A random mixed crystal of TaₓNb₁₋ₓON (x = 0.25) [P2₁/c] was studied in r²SCAN, where its mixing energy equals 0.1 meV/atom, its interaction parameter equals 0.001 eV per shared site, its density equals 7.49 g/cm³ and its volume above Vegard's law equals 0.0 %.
A random mixed crystal of GaTe₁₋ₓSₓ (x = 0.886) [P6₃/mmc] was studied in r2SCAN+rVV10 (remark: The cell didn't keep the structure that is given, since the atoms of one kind of site moved 0.13 Å together, so its values are those of a distorted form), where its mixing energy equals 15.6 meV/atom, its interaction parameter equals 0.309 eV per shared site, its density equals 4.10 g/cm³ and its volume above Vegard's law equals 1.5 %.
Within r²SCAN, a random mixed crystal of (AgₓCu₁₋ₓ)₂CdGeS₄ (x = 0.125) [Pmn2₁] is found to have a mixing energy of 3.8 meV/atom, an interaction parameter of 0.137 eV per shared site, a density of 4.65 g/cm³ and a volume above Vegard's law of -0.1 %.
A random mixed crystal of SnₓLa₁₋ₓTe (x = 0.733) [Fm3̄m] was studied in r2SCAN+rVV10 (remark: The cell didn't keep the structure that is given, since its atoms moved up to 1.9 Å from their sites, so its values are those of a distorted form), where its mixing energy equals 19.8 meV/atom, its interaction parameter equals 0.202 eV per shared site, its density equals 6.12 g/cm³ and its volume above Vegard's law equals 6.2 %.